* bismuth scandium sulfide (BiScS3) in P21/m, No. 11: r2SCAN+rVV10 electron mass 21° off the ab-plane normal 0.38 m_0, effective electron mass in the b direction 0.58 m_0, me* (21° from [100]) 3.6 m_0
* Ti3NbIr2 in Cmmm: DFT (r2SCAN) bulk modulus B 208 GPa